DFT results

| crystal | space group | theory | result |
|---|---|---|---|
| LiAuSb | F-43m | r2SCAN+rVV10 | mean atomic volume 21 Å³/atom |
| tetragonal Mg4Au3Bi | P4/mmm, no. 123 | r2SCAN meta-GGA | density 9.42 g cm⁻³; energy relative to competing phases 46 meV/atom; cohesive energy per atom 2.90 eV/atom; total density of states (TDOS) at E_F 0.29 per eV per atom |
| rhombohedral Mg2Pd5CdPb2 | R3m, no. 160 | DFT (PBEsol) | full-QHA α_V/3 at 300 K (PBEsol) 21.2 10⁻⁶/K; proportion of the expansion from γ > 0 modes offset by γ < 0 modes at 300 K in PBEsol 0.0 % |
| trigonal LuZnCCl | P-3m1, no. 164 | r2SCAN+D4 | ΔH_f -1.0 eV/atom |